DFT results

| Crystal | Symmetry | Theory | Result |
|---|---|---|---|
| C$_{14}$H$_8$Br$_6$ | #2 | r2SCAN+rVV10 | electron effective mass m$_e$* at 25° from a 2.0 m0; effective electron mass at 12° to the [11$\bar{1}$] direction 5.3 m0; effective electron mass along a direction 19° from [010] 8.8 m0 |
| Ag$_2$V$_2$O$_7$ | #12 | r2SCAN | electron m* at 2° relative to the a–b plane normal 1.0 m0; electron effective mass m$_e$* at 2° from a 13 m0; m$_e$*[010] 14 m0 |